First-principles data

With B2GP-PLYP-D3(BJ)//ωB97X-D3(BJ), we obtain for the reaction ReO2H(g) + e⁻ → Re(O)H⁻(g) + O(g) (remark: not checked against measurements; a ground state's spin is unsure) a 0 K thermochemical threshold energy of 5.72 eV.

With ωB97M-V//ωB97X-D3(BJ), we obtain for the gas-phase ion-pair formation e⁻ + ZrF3(OH) → ZrF3⁺ + OH⁻ + e⁻ (remark: not checked against measurements) a 0 K thermochemical threshold energy of 11.71 eV.

With B2GP-PLYP-D3(BJ)//ωB97X-D3(BJ), we obtain for the gas-phase dissociative electron attachment e⁻ + Rh(MeCp)(cod) → Rh(cod)⁻ + MeCp (cod: 1,5-cyclooctadiene) (remark: not checked against measurements; a ground state's spin is unsure) a 0 K thermochemical threshold energy of 4.01 eV.

Calculations on the gas-phase ion-pair formation e⁻ + AlPhCl → AlCl⁻ + Ph⁺ + e⁻ with ωB97M-V//ωB97X-D3(BJ) (remark: not checked against measurements) yield a 0 K thermochemical threshold energy of 9.81 eV.

With B2GP-PLYP-D3(BJ)//ωB97X-D3(BJ), we obtain for the gas-phase ion-pair formation e⁻ + Cu(OtBu) → Cu⁻ + OtBu⁺ (rearranged) + e⁻ (remark: not checked against measurements) a 0 K thermochemical threshold energy of 7.46 eV.

With ωB97M-V//ωB97X-D3(BJ), we obtain for the gas-phase dissociative ionization e⁻ + CH2SiMe3 → SiMe3⁺ + CH2 + 2 e⁻ (parent molecule: trimethylsilylmethyl radical) (remark: not checked against measurements) a 0 K thermochemical threshold energy of 10.48 eV.

Calculations on electron-impact cracking of SiOF(OH) gas to SiF(OH)⁺ + O + 2e⁻ with B2GP-PLYP-D3(BJ)//ωB97X-D3(BJ) (remark: not checked against measurements) yield a 0 K thermochemical threshold energy of 15.25 eV.

With r2SCAN-D4//ωB97X-D3(BJ), we obtain for the reaction InOBr(g) + e⁻ → InBr⁻(g) + O(g) (remark: not checked against measurements) a 0 K thermochemical threshold energy of 1.78 eV.

Calculations on the gas-phase dissociative ionization e⁻ + SnH2(NMe3) → SnH2⁺ (as loosely held pieces) + NMe3 + 2 e⁻ with ωB97M-V//ωB97X-D3(BJ) (remark: not checked against measurements) yield a 0 K thermochemical threshold energy of 8.74 eV.

Calculations on the gas-phase dissociative electron attachment e⁻ + InH(NMe3) → In(NMe3) + H⁻ with ωB97M-V//ωB97X-D3(BJ) (remark: not checked against measurements) yield a 0 K thermochemical threshold energy of 1.90 eV.

Calculations on the reaction GeF2Cl(g) + e⁻ → GeFCl(g) + F⁻(g) with B2GP-PLYP-D3(BJ)//ωB97X-D3(BJ) (remark: not checked against measurements) yield a 0 K thermochemical threshold energy of -0.32 eV.

Calculations on the gas-phase dissociative ionization e⁻ + HfCp2Br → HfCpBr⁺ + Cp + 2 e⁻ with PBE0-D3(BJ)//ωB97X-D3(BJ) (remark: not checked against measurements) yield a 0 K thermochemical threshold energy of 10.96 eV.

Calculations on the gas-phase ion-pair formation e⁻ + SbH2Me → SbH2⁻ + CH3⁺ + e⁻ with CCSD(T)//ωB97X-D3(BJ) (remark: not checked against measurements) yield a 0 K thermochemical threshold energy of 10.83 eV.

With B2GP-PLYP-D3(BJ)//ωB97X-D3(BJ), we obtain for the gas-phase dissociative ionization e⁻ + SiF3(NEt2) → SiF2(NEt2)⁺ + F + 2 e⁻ (remark: not checked against measurements) a 0 K thermochemical threshold energy of 13.81 eV.

Calculations on the gas-phase dissociative ionization e⁻ + MoCpCl(CO)2 → MoCp(CO)2⁺ + Cl + 2 e⁻ with PBE0-D3(BJ)//ωB97X-D3(BJ) (remark: not checked against measurements; a ground state's spin is unsure) yield a 0 K thermochemical threshold energy of 10.82 eV.

Calculations on the gas-phase dissociative ionization e⁻ + CuF2 → CuF⁺ + F + 2 e⁻ with B2GP-PLYP-D3(BJ)//ωB97X-D3(BJ) (remark: not checked against measurements) yield a 0 K thermochemical threshold energy of 14.25 eV.